Calculated properties

compound	space group	case	theory	remark	result
reaction CNH2* → NH2* + C* on NiSi(010)	-	-	non-spin-polarized r2SCAN+rVV10//rev-vdW-DF2	the same calculation in rev-vdW-DF2 missed its lab check; these minima needn't be the lowest	forward activation energy from the local minimum immediately preceding the transition state 0.517 eV; reverse reaction barrier, Eb,rev, from the minimum reached by downhill relaxation from the TS to the product side 1.484 eV
bare Mo(110)	-	band of the symmetric C-H stretch of CH3 bonded to O (one mode per cell) at the reacting site before the step OMe* + H* → MeOH (earlier: MeOH dissociates at a bond to H), 1.1 nm² cell	DFT (PBEsol)	not checked against measurements	IR intensity per cell from the dynamic dipole normal to the surface 17 km/mol
CO2 adsorbed on bare Ti(0001)	-	coverage 0.84 per nm², intact	r2SCAN+rVV10	the slab's magnetism is unchecked; the slab's magnetism is probably much exaggerated; some Bader basins are ill defined	sum of the net atomic Bader charges over the adsorbate -2.16 e
amorphous InGaZnO4 of low density (4.75 g/cm³)	-	O atom (bonded to 1 Ga and 2 Zn; 2.69 Å from the defect) at an O vacancy with one H 4.3 Å away (charge +1; as H on metal; the missing O was bonded to 2 In and 1 Ga; the metals nearest to the vacant site are Ga at 1.9 Å, In at 2.4 Å, In at 2.9 Å, Zn at 3.3 Å and Zn at 4.0 Å)	r2SCAN meta-GGA	not checked against measurements; a learned potential made the glass; without the cell's charged background, about 0.2 eV higher per unit of positive charge; with the core hole its sign may differ	initial-state O 1s binding energy relative to the average for oxygen in the defect-free film -0.51 eV; defect-induced initial-state shift in the O 1s binding energy of the same atom -0.39 eV
BN (boron nitride)	F4̄3m	complex formed by a silicon atom occupying a boron lattice site and a carbon atom occupying a nitrogen lattice site, charge +1, spin 1/2, about C3v symmetry, nucleus: N with 3 B at 1.57 Å and 1 Si at 1.69 Å, 2.81 Å from the atom with the most spin, mean of 3 alike	PBEsol on HSE06 geometries	probably depends on the cell's size	¹⁴N isotropic hyperfine coupling constant 0.71 MHz; dipolar hyperfine coupling T of ¹⁴N (A∥ = A_iso + 2T) 1.28 MHz; ¹⁴N quadrupole coupling constant e²qQ/h -0.84 MHz; net unpaired spin inside the atomic Voronoi polyhedron 0.019 electrons
glassy ZrSiO₄	-	reaction Si-O + H2 → Si-H + H-O of one molecule with one Si-O bond, one representative site: d(Si–O) = 1.67 Å, attacked Si neighbors 4 O, leaving O neighbors 1 Si + 2 Zr, ∠Si–O–X = 126°, 129° from this bond	r2SCAN+rVV10	barely checked against measurements; a learned potential made the glass; probably about 0.2 eV too low, to judge by coupled cluster on molecules; the search is unsure in glasses with a metal; includes the molecule's move from another atom, where it may react more easily	barrier height from the molecule's lowest-energy configuration adjacent to the bond 2.33 eV
adsorbate-free (1̄11) face of monoclinic-phase HfO₂	-	band of the symmetric C-H stretch of CH3 bonded to Si (the lower in wavenumber of 2 such; one mode per cell) at the reacting site after the step SiMe2(NMe2)2 → SiMe2(NMe2)* + NMe2*, 1.3 nm² supercell	r2SCAN+rVV10	not checked against measurements; the product may have lower forms	IR intensity per cell from the dynamic dipole normal to the surface 8.3 km/mol
near-interfacial N_i defect in a SiO₂/Si₃N₄ stack	-	z = 1.2 Å into a-SiO₂ (z = 0 at interface 1), nearest bonded atoms 1 N at q = +3 and 3 Si at q = -3	HSE06 hybrid DFT	one site in one model; shallow levels aren't counted; includes a wider rearrangement of the stack; its rebonding leaves an atom further out short of a bond; the defect moves or rebonds away from this site; its depth differs with its charge	energetically favored charge state with the Fermi level at the top of the valence band of amorphous Si₃N₄ 2 e; defect charge state with the Fermi level at the conduction band edge of amorphous Si₃N₄ -3 e
H-covered GaN(0001)-2×2 with N adatoms	-	reaction AlCl3(g) + H* → AlCl2* + HCl(g) (exchange with a surface group; the molecule's Cl atom bonds to the surface group's H atom, and the rest of the molecule stays on the surface) at a surface N adatom, 1.05 nm² cell	HSE06-D3(BJ)//r2SCAN+rVV10	not checked against measurements; a lower path may exist; no saddle was found	activation barrier from the adsorbed state 3.85 eV
amorphous In2O3	-	In atom (bonded to 5 O and 1 H; to 6 O without the defect; 2.28 Å from the defect) at an O vacancy holding one H (charge +1; as H on metal; the missing O was bonded to 4 In; nearest metals In at 2.2 Å, In at 2.3 Å, In at 2.3 Å, In at 2.6 Å and In at 3.9 Å)	r2SCAN meta-GGA	such values missed their lab check, which had only other elements; a learned potential made the glass	C_Q (e²qQ/h) of ¹¹⁵In -220 MHz; ηQ 0.51
SiGe (F-43m) with V on 3.12% of the Ge sites (7.3×10²⁰ cm⁻³)	-	ordered alloy, periodic array of neutral dopants, at the undoped r2SCAN lattice, no spin-orbit coupling	HSE06 on r2SCAN geometries	not checked against measurements	second-lowest majority-spin V d conduction-band level, mean energy above the VBM 1.87 eV; onset of the second-lowest majority-spin V d-derived conduction-band level above the VBM 1.87 eV; upper edge of the second-lowest majority-spin V d resonance in the conduction band relative to the VBM 1.87 eV; fractional occupancy of the second-lowest V d-derived level in the conduction band, majority spin 0.0 %; localisation on V of the next-to-lowest majority-spin V d level in the conduction band 43 %
solid Fe2(C4H8S2)(CO)6 (C4H8S2 has SMILES CCC([S-])C[S-])	-	molecular crystal, SG P1̄, 4 f.u./primitive cell, disordered structure treated as ordered	rev-vdW-DF2	-	mass per unit volume 1.843 g/cm^3
wurtzite Al₀.₆₇Sc₀.₃₃N co-doped with Si on 4.17% of cation sites and C on 4.17% of anion sites	-	0 GPa, one Al₃₀Sc₁₆Si₂C₂N₄₆ quasirandom supercell, lowest of the unconstrained ferroelectric switching paths found, 48 formula units	DFT-LDA	not checked against measurements	ΔEsw (switching barrier) 62.8 meV per formula unit
NO adsorbed on the (101̄1) facet of Ni₂Al₃ with Al as the terminating layer	-	-	detailed balance with unit sticking on r2SCAN+rVV10//rev-vdW-DF2	the same calculation in rev-vdW-DF2 missed its lab check on binding energies	log10 k_des(200 °C) in s⁻¹ -29.0; log10 k_des(300 °C) in s⁻¹ -20.9; log10 k_des(400 °C) in s⁻¹ -15.3
product complex of the gas-phase abstraction Al(CH3CH(CH3)O)(CH3)2 + NH2 → Al(CH3C(CH3)O)(CH3)2 + NH3	-	spin multiplicity 2	ωB97M-V//ωB97X-D3(BJ)	not checked against measurements	relative enthalpy ΔH at 298 K (isolated reactants taken as zero) -166.7 kJ/mol
non-crystalline In–Ga–Zn oxide with [In]:[Ga]:[Zn] = 3:1:2	-	O atom (bonded to 1 In, 1 Ga and 1 Zn; 3.78 Å from the defect) at an O vacancy (charge 0; the missing O was bonded to 3 In; nearest metals In at 1.9 Å, In at 1.9 Å, In at 2.3 Å, Zn at 3.5 Å and Zn at 3.5 Å)	r2SCAN meta-GGA	such values missed their lab check; a learned potential made the glass	nuclear quadrupole coupling constant C_Q of ¹⁷O 3.93 MHz; ηQ 0.59
atomic N adsorbed on Si(100)-(2×1), with one Br on each dimer atom	-	coverage 0.85 per nm²	r2SCAN+rVV10	distant slab atoms move, so it may depend on the cell's size; a bond of the surface opens	sum of the net atomic Bader charges over the adsorbate -2.35 e; adsorption-induced vacuum level shift -0.06 eV; unsigned net spin moment of the adsorbate by Hirshfeld population analysis 0.04 μB
Ga₇AlAs₈	F4̄3m	molybdenum atom occupying an aluminum lattice site, alloy with ordered site occupancies	r2SCAN with HSE06 band edges	a charge may not be stable	E_ZPL (hole capture, initial charge 0) 1.02 eV; reorganization energy for hole capture by the q = 0 defect 0.14 eV; avg. phonon energy (h⁺ capture at q = 0) 22 meV; lower bound on the HR factor for hole capture at charge 0 6.2; crossing-point barrier for nonradiative multiphonon hole capture by the center in charge state 0 1.41 eV; emission FWHM at room temperature for hole capture in charge state 0 0.21 eV
amorphous Ga-Zn oxide (Ga:Zn = 1:2)	-	O atom (of a hydroxyl; neighbours Ga at 1.89 Å (which has 4 O), Zn at 2.03 Å (4 O); H at 0.999 Å; 1.0 Å from the defect) at interstitial H (charge +1; as a hydroxyl; nearest metals Ga at 2.4 Å, Zn at 2.4 Å, Zn at 2.5 Å, Zn at 2.9 Å and Zn at 3.0 Å), 1 eV broadening, energy scale calibrated to ZnO's measured peak	r2SCAN with half a core hole	not checked against measurements; a learned potential made the glass; includes a lasting rearrangement of the glass	X-ray absorption cross-section σ at O K-edge peak 1 of 2 0.93 Mb; cross section at the 2nd of 2 maxima in the O K-edge NEXAFS 1.37 Mb
amorphous ternary oxide containing indium and gallium in a mole ratio of 1 to 1	-	In atom (bonded to 5 O; 2.64 Å from the defect) at an O vacancy holding one H (charge -1; as H on metal; the missing O was bonded to 3 In and 1 Ga; nearest metals Ga at 1.9 Å, In at 2.4 Å, In at 2.6 Å, In at 2.7 Å and In at 3.1 Å)	LAK on r2SCAN geometries	such values missed their lab check, which had only other elements; a learned potential made the glass; it may ionize in a larger cell; metals trap two of the electrons, and in HSE06 such forms are almost never as stable as charge +1; includes a lasting rearrangement of the glass	C_Q (e²qQ/h) of ¹¹⁵In 124 MHz
Ca-doped zinc-blende ZnS (25% of cations replaced)	-	zero external stress, random alloy modelled by one Zn₃₆Ca₁₂S₄₈ SQS	HSE06 on r2SCAN+rVV10 geometries	not checked against measurements	valence band offset relative to the wurtzite phase (anion-aligned) 0.00 eV; CBM offset from the wurtzite phase with alignment at the anions -0.08 eV
NbB2	P6/mmm	interstitial F, most stable site, F next to 1 B, F taken from HF with release of H2	RPBE on rescaled r2SCAN geometries	not checked against measurements; the real crystal is probably full of vacancies, unlike this ideal one	solution energy without ZPE correction 6.49 eV; solution energy E_sol with r²SCAN ZPE 6.47 eV
Ru	P63/mmc	free-standing 2.99 nm thick (0001) film, 14 atomic layers, with 7.9 F atoms/nm² adsorbed in an ordered layer on the top face, 300 K, current along [1-100]	PBEsol on rescaled r2SCAN geometries	not checked against measurements	ballistic-limit G/W 53.5 G₀/nm; area-normalized ballistic conductance 1.40 ×10¹⁵ S/m²; ballistic conductance per area normalized to the bulk value 0.985; bulk-normalized conductivity (CRTA, same τ as bulk) 0.819; ballistic conductance normalised by that of the bare film for the same transport direction 0.944
intermediate of the gas-phase ligand exchange Zr(N(CH3)2)4 + SiH2Cl2 → Zr(N(CH3)2)3Cl + SiH2ClN(CH3)2	-	in the singlet state, with the new bonds and those yet to be cleaved	ωB97X-D3(BJ)	-	length of the Zr–N bond that is cleaved in the reaction 2.25 Å; Mayer bond order for the zirconium–nitrogen bond that undergoes cleavage in the reaction 0.46; length of the Si–Cl bond that is cleaved in the reaction 2.17 Å; Mayer bond order for the silicon–chlorine bond that undergoes cleavage in the reaction 0.83; zirconium–chlorine distance for the bond that the reaction forms 2.74 Å; Zr-Cl Mayer bond order (bond formed by the reaction) 0.39
HfZrO₄ (hafnium zirconate)	Pc	complex formed by a titanium atom occupying a hafnium lattice site and an aluminum atom occupying a hafnium lattice site, ordered phase of the alloy, minimum-energy defect configuration at each q	r2SCAN meta-GGA	the supercell may bias an open shell's anisotropy; not checked against measurements	linear strain dependence of the formation energy under in-plane biaxial tension on (001), defect charge -2, Fermi level pinned at the valence band edge -25 meV/%; ∂E_form/∂ε for [100] uniaxial loading with free lateral relaxation, tensile strain positive, charge -2, Fermi energy at the VBM -15 meV/%
sublimation of solid BeCl₂ to gaseous BeCl₂	-	framework structure, space group I41/acd, 16 formula units per primitive cell	r2SCAN+rVV10//rev-vdW-DF2	the same calculation in rev-vdW-DF2 missed its lab check on differences between like compounds	static-lattice sublimation energy 139.7 kJ/mol; enthalpy of sublimation at 298 K 136.6 kJ/mol
amorphous ternary oxide containing indium and gallium in a mole ratio of 1 to 5	-	In atom (bonded to 5 O and 1 H; to 6 O without the defect; 2.08 Å from the defect) at interstitial H (charge -1; as H on metal; nearest metals Ga at 1.6 Å, In at 2.1 Å, Ga at 3.0 Å, Ga at 3.0 Å and Ga at 3.3 Å)	HSE06 on r2SCAN geometries	such values missed their lab check, which had only other elements; a learned potential made the glass; usually not the lowest form at this charge	C_Q (e²qQ/h) of ¹¹⁵In -218 MHz
TiN/Al₀.₆₇Sc₀.₃₃N/TiN stack in short circuit ((0001)-oriented wurtzite film, Ti-terminated (111) electrodes)	-	8 cation planes thick, ordered alloy with zigzag chains of the rarer cation, rock-salt TiN strained to fit the film, abrupt single-domain model, with 1 N removed and 1 O added for each outermost cation at its top interface, at the bottom electrode	RPBE on r2SCAN+rVV10 geometries	the same calculation in r2SCAN+rVV10 missed its lab check; the electrode is strained by up to 5.6%; a band edge is near the Fermi level in r2SCAN+rVV10, so carriers may spill into the film; includes any change in the interface's bonding	ferroelectric modulation of the electron barrier height (polarisation away from minus towards the electrode) -1.21 eV
Sn(NMe2)4 adsorbed on a free monolayer of WS2	-	molecularly adsorbed at 0.72 per nm²	ωB97M-V//r2SCAN+rVV10	not checked against measurements	energy of adsorption, negative when adsorption is favorable -0.92 eV
Ta₄N₅	I4/m	W solute, chemical potentials bounded by the elemental phases or spontaneous vacancy formation, competing compounds not considered	PBEsol on r2SCAN geometries	not checked against measurements	equilibrium interstitial diffusion activation energy Q in the Ta-rich limit, measured from its lowest-energy site 5.49 eV; equilibrium interstitial diffusion activation energy Q in the N-rich limit, measured from its lowest-energy site 8.33 eV
gaseous ZnMe(NHtBu)	-	name: (tert-butylamido)(methyl)zinc	G0W0@ωB97X-D3(BJ)//ωB97X-D3(BJ)	not checked against measurements	ionisation energy of occupied level 2, counted from the highest, degenerate levels grouped 10.2 eV; ionisation energy of occupied level 3, counted from the highest, degenerate levels grouped 11.4 eV; ionisation energy of occupied level 4, counted from the highest, degenerate levels grouped 11.9 eV; ionisation energy of occupied level 5, counted from the highest, degenerate levels grouped 12.1 eV; ionisation energy of occupied level 6, counted from the highest, degenerate levels grouped 12.9 eV; ionisation energy of occupied level 7, counted from the highest, degenerate levels grouped 13.0 eV
breaking of the In-O bond by HF(aq) in indium silicate modeled as the cluster In(OH)₂(H₂O)-OSi(OH)₃	-	explicit solvation by 3 further H2O, 1 mol dm⁻³ etchant, mechanism in which the metal first coordinates the new ligand	ωB97M-V/SMD//B3LYP-D4	this method missed its lab check; includes the metal's uptake of water; the metal may hold too few waters; forms with a further bridge, which can be much lower, were left out	ΔG(separated reactants → product complex) at 25 °C -47.4 kJ/mol